At the r2SCAN+rVV10 level, a shorted capacitor of polar (Pca21) Hf0.5Zr0.5O2 (111) between Ru(0001) electrodes (6 cation planes thick, ordered alloy, at +2% biaxial strain, hcp Ru strained to fit the film, abrupt single-domain model, polarization counted from cubic fluorite, at the interface that the polarization points away from) (remark: not checked against measurements) shows an areal density of contacts from the film's Hf to the electrode's Ru of 14.9 per nm², a shortest length of contacts from the film's Hf to the electrode's Ru of 2.95 Å and a mean length of contacts from the film's Hf to the electrode's Ru of 3.38 Å.